DFT results

Rh1 S1 Sb1(210) (P2_13, #198), top layer 2 Sb, then 2 Rh by r2SCAN => work function 4.77 eV